Calculated properties

| compound | space group | case | functional | remark | result |
|---|---|---|---|---|---|
| PdSi2 | Fm-3m | lattice parameters set to NiSi2 values | GAM | - | minimum optical phonon frequency ω_min at the Γ point (imaginary modes negative) 399.4 cm^-1 |
| InBiS3 | C2/m | - | LDA | - | atomic volume 23.8 Å³ per atom |
| Ag2CdGeS4 | I-4 | +0.75% biaxial strain in the (001) plane | PBEsol+D3(BJ) | - | strain energy per atom 0.344 meV atom⁻¹; ⟨σ∥⟩ (tension positive) 0.354 GPa |
| Rh3Ir | Pm-3m | +1.5% uniaxial strain along [001] | HSE06 | without LO-TO splitting | highest-frequency Γ mode without LO–TO splitting 236 cm^-1 |